First-principles data

LAK on r2SCAN geometries run on amorphous-phase InGaZnO4, O atom (bonded to 2 In and 2 Ga at 1.88 to 2.63 Å), no defects, quench #7 (remark: such values missed their lab check; a learned potential made the glass) finished: ¹⁷O quadrupolar coupling constant C_Q = -2.82 MHz
optB88-vdW//r2SCAN+rVV10 run on Si(100)-(2×1), with one H on each dimer atom, reaction SiH4 → SiH3* + H* (opening one of the surface's Si-Si bonds), 1.18 nm² cell (remark: r2SCAN+rVV10 missed its lab check on barriers) finished: surface reaction barrier starting from the adsorbed state = 2.28 eV, apparent activation energy relative to the separated reactants = 2.01 eV
RPBE ΔSCF on r2SCAN+rVV10 geometries run on clean NiAl(110), Cl atom (in C2H6ClSi; bonded to Si, and to Al of the surface) of reacted SiMe2Cl2 (split into C2H6ClSi (on Al and Ni) and Cl (on Al and Ni)), surface concentration Γ = 1.08 nm⁻² (remark: its lab check passed, but had no case like this; other products may be lower) finished: Fermi-referenced Cl 2p3/2 XPS binding energy calibrated to a single measured peak = 199.15 eV
r²SCAN run on amorphous indium gallium oxide with an atomic In:Ga ratio of 1:2, O atom (bonded to 2 In and 2 Ga; 3.32 Å from the defect) at an O vacancy (charge 0; the missing O was bonded to 2 In and 1 Ga; nearest metals Ga at 1.6 Å, In at 1.9 Å, In at 2.4 Å, Ga at 3.0 Å and Ga at 3.4 Å) (remark: such values missed their lab check; a learned potential made the glass) finished: ¹⁷O quadrupolar coupling constant C_Q = 2.41 MHz, EFG tensor asymmetry = 0.76
ωB97M-V//ωB97X-D3(BJ) run on reactant complex of the gas-phase ligand exchange Rh(CH2CHCHCH2)Cp + AlCl3 → Rh(CH2CHCHCH2)Cl + AlCpCl2, singlet state (remark: not checked against measurements) finished: enthalpy at 298 K with respect to the infinitely separated reactants = -111.2 kJ mol⁻¹
B2GP-PLYP-D3(BJ)//ωB97X-D3(BJ) run on the gas-phase dissociative electron attachment e⁻ + CHCl → CCl + H⁻ (remark: not checked against measurements; a ground state's spin is unsure) finished: 0 K thermochemical threshold energy = 2.74 eV
GGA-PBEsol run on wurtzite GaN in P63mc, Pd migration by the interstitial mechanism, path: the lowest for long-range travel within one plane, charge +2 (remark: a change of spin could lower the barrier; a rival form or path lies close; the supercell may bias an open shell's anisotropy; not checked against measurements) finished: lowest eigenvalue of the saddle-point elastic dipole tensor relative to the orientation-averaged ground state (positive for lattice expansion) = 0.4 eV, middle eigenvalue of ΔP = P_saddle − ⟨P_ground state⟩, with ⟨ ⟩ the average over orientations (positive for lattice expansion) = 3.2 eV, largest eigenvalue of ΔP_ij = P_ij(saddle) − ⟨P_ij(ground state)⟩ averaged over orientations (positive for lattice expansion) = 7.4 eV
HSE06//r2SCAN+rVV10 run on (111)-oriented bixbyite In2O3 with 0.6 oxygen atoms per nm² of its clean surface exchanged for chlorine at 2 Cl per O, 1.78 nm² surface cell finished: change in the vacuum level from the unmodified surface, with potentials aligned deep in the slab = 0.26 eV
scalar-relativistic r2SCAN run on Hg + Tl system (two neutral atoms in free space), lowest electronic state found, unrestricted calculation finished: expectation value of the total spin-squared operator S² at r = 1.6 Å = 0.75, expectation value of the total spin-squared operator S² at r = 1.8 Å = 0.75, expectation value of the total spin-squared operator S² at r = 2 Å = 0.75, expectation value of the total spin-squared operator S² at r = 2.2 Å = 0.75, expectation value of the total spin-squared operator S² at r = 2.4 Å = 0.75, expectation value of the total spin-squared operator S² at r = 2.6 Å = 0.75
HISS run on interstitial H near the interface of amorphous Al2O3 on β-Ga2O3(-201), 4.0 Å into the β-Ga2O3 from interface 2, bonded to 1 O at charge +1, bonded to 2 Ga at charge -1 (remark: one site in one model; the same calculation in HSE06 missed its lab check) finished: charge transition level (CTL) +1/-1 with the β-Ga2O3 VBM set to zero = 5.07 eV
r2SCAN+rVV10 run on hydrogenated amorphous carbon with 36 atomic percent hydrogen (simulated as C96H54), reaction C=C + H2O → C(OH)-CH of one molecule with one C=C bond, at one 1.34 Å bond picked as typical, with the attacked C bonded to 1 H and 2 C, and the double bond's other C to 3 C at angles of 117° and 126° to the bond (remark: barely checked against measurements; the glass is a bond-switching model; probably about 0.2 eV too low, to judge by coupled cluster on molecules) finished: energy of the transition state with respect to the separated reactants (free molecule and glass) = 2.58 eV, activation energy relative to the molecule's lowest-energy state next to the bond = 2.33 eV
DD-r2SCAN run on baddeleyite (ZrO2), C_O–H_i, ground-state configuration in each charge state (remark: not checked against measurements) finished: algebraically smallest eigenvalue of P_ij, the elastic dipole tensor, in the -1 charge state with E_F at the valence-band edge (positive if the crystal expands) = 5.8 eV, P_2 (principal elastic dipole components ordered P_1 ≤ P_2 ≤ P_3, positive = expansive), q = -1, E_F = E_VBM = 9.8 eV, P_1 in the -1 charge state for E_F = E_v (elastic dipole principal values ordered P_1 ≥ P_2 ≥ P_3, positive for dilatation of the crystal) = 12.8 eV
r2SCAN + Landauer transport run on O solute at an interstitial site of the Σ27 (1 -4 1)/(-11 -4 5) asymmetric boundary in fcc Rh, 35.4°, site no. 132 of 146 in order of increasing energy from a machine-learning potential, 1.09 solutes per nm² (remark: this method missed its lab check on pure metals' clean boundaries) finished: RA_doped − RA_clean = 0.049 fΩ m², specific resistance = 0.494 fΩ m², average reflection probability R for electrons incident from the (1 -4 1) grain = 53.9 %, average reflection probability R for electrons incident from the (-11 -4 5) grain = 53.6 %, G/A (Landauer) = 1.089 ×10¹⁵ S/m²
transition-state theory on optB88-vdW//r2SCAN+rVV10 run on amorphous Al2O3 surface bearing 7.2 OH groups per nm², acetylacetone (enol) adsorbed, 1.11 nm² supercell (remark: not checked against measurements; one patch of a glass that a learned potential made; the slab has a lower form) finished: Arrhenius activation energy for molecular desorption (250 °C) = 1.40 eV, log10 of the rate coefficient for molecular desorption in s⁻¹ at 150 °C = 2.1, log10 of the rate coefficient for molecular desorption in s⁻¹ at 250 °C = 5.3, log10 of the rate coefficient for molecular desorption in s⁻¹ at 350 °C = 7.5, log10 of the rate coefficient for molecular desorption in s⁻¹ at 450 °C = 9.0
HSE06 ΔSCF on r2SCAN+rVV10 geometries run on clean β-Si3N4(0001) surface, surface Si atom (bonded to 3 N, and to Cl of the adsorbate; 0.3 Å below the adsorbate-free surface's top heavy atom) beside reacted SiH2Cl2 (split into ClH2Si (on N and Si) and Cl (on Si)), surface concentration Γ = 0.67 nm⁻² (remark: its lab check passed, but had no case like this; the surface is metastable, as it has a lower form; other products may be lower) finished: Si 2p3/2 core ionization energy (relative to the vacuum level of the surface with no adsorbate, calibrated using one experimental peak) = 107.39 eV, Si 2p3/2 CLS relative to the substrate component = 0.58 eV
harmonic transition-state theory on RPBE//rev-vdW-DF2 run on conversion of AlF* + H* to Al* + HF* over the molybdenum (111) surface finished: log10 k_fwd (s⁻¹ per site, unit coverages) at 200 °C = -7.3, log10 k_fwd (s⁻¹ per site, unit coverages) at 300 °C = -3.7, log10 k_fwd (s⁻¹ per site, unit coverages) at 400 °C = -1.1, log10 k_b (s⁻¹ per site, unit coverages) at 300 °C = 10.1
r²SCAN run on Cu in #225, sheared along [11-2] on the (111) plane with hydrostatic pressure held at 4 GPa, remaining stresses relaxed, stress and strain referenced to the hydrostatically compressed crystal finished: enthalpy per atom relative to the unsheared state at a shear strain of 15.8% = 20.6 meV atom⁻¹, enthalpy per atom relative to the unsheared state at a shear strain of 17.5% = 23.6 meV atom⁻¹
PBEsol (partly with r2SCAN force constants) + T-matrix and Boltzmann transport run on zinc-blende InP, Co_In defect, charge state -1, 3 unpaired electrons, free-carrier scattering neglected, defect concentration 1 × 10²⁰ cm⁻³, T = 300 K, RTA (remark: the same calculation in r2SCAN missed its lab check on dopants that give free carriers; the defect's scattering is probably a little low; leaves out scattering by the defect's spin or reorientation) finished: phonon frequency at 50% cumulative lattice thermal conductivity = 1.2 THz, mean free path below which phonons carry 50% of the heat = 560 nm
CCSD(T)//ωB97X-D3(BJ) run on metathesis reaction Si(CH3)4 + AlCl3 → SiCl(CH3)3 + Al(CH3)Cl2 in the gas phase (remark: not checked against measurements) finished: H(TS) − H(separated reactants) at 298 K on the singlet (S = 0) surface = 118.2 kJ mol⁻¹
HSE06-D3//r2SCAN+rVV10 run on GeH4 adsorbed on chlorinated m-HfO2(-111) (2.3 nm⁻² terminal Cl, 6.9 nm⁻² bridging Cl), molecularly adsorbed at 0.76 per nm² (remark: not checked against measurements) finished: E_ads (negative for stable adsorption) = -0.29 eV
RPBE//rev-vdW-DF2 run on PtAl2(331) slab in #225, outer planes as cut: Al/Pt/Al/Al at depths of 0.0/0.3/0.7/1.4 Å (remark: not checked against measurements) finished: surface energy σ = 1.22 J m⁻²
HSE06 on r2SCAN geometries run on amorphous InGaZnO_x (In/Ga/Zn molar ratio 10/1/1), O atom (bonded to 4 In; 3.28 Å from the defect) at interstitial H (charge +1; as a hydroxyl; nearest metals In at 2.5 Å, In at 2.7 Å, Ga at 2.7 Å, In at 2.8 Å and In at 2.9 Å) (remark: such values missed their lab check; a learned potential made the glass; includes a lasting rearrangement of the glass; the sign means little, as η is near 1) finished: ¹⁷O quadrupolar coupling constant C_Q = 1.82 MHz
HSE06 ΔSCF on r2SCAN+rVV10 geometries run on α-cristobalite SiO2(101) with 4.9 single silanols per nm², C atom (bonded to 2 H, O and C; one of 4 alike) of intact adsorbed Ti(OEt)4, coverage 0.61 per nm² (remark: its lab check passed, but had no case like this) finished: C 1s core ionization energy (relative to the vacuum level of the surface with no adsorbate, calibrated using one experimental peak) = 291.49 eV
HSE06-D3(BJ)//r2SCAN+rVV10 run on Si0.5Ge0.5(100) 2×1 with a single F bonded to each dimer atom, etch step (*Ge)2(*SiF)GeF + F2(g) → (*Ge)(*SiF)GeF2 + *GeF (F2 breaking the Ge-Ge back bond), 1.22 nm² surface cell (remark: not checked against measurements; one random arrangement of the alloy) finished: initial-state adsorption energy E_ads (negative values indicate binding) = 0.00 eV, reaction energy from the separated reactants to the product = -5.51 eV